Calculated properties

A surface Zr atom (bonded to 6 O, and to Cl of the adsorbate; 1.3 Å below the adsorbate-free surface's top heavy atom; one of 4 alike) beside reacted SiCl4 (split into Cl3Si (on O and Zr) and Cl (on Zr)) on bare monoclinic ZrO2(-111) (coverage 0.75 per nm²) was studied in HSE06 ΔSCF on r2SCAN+rVV10 geometries (remark: its lab check passed, but had no case like this; other products may be lower; less sure for a transition metal in a compound), where its E_B(Zr 3d5/2) − E_B(substrate Zr 3d5/2) equals 0.07 eV.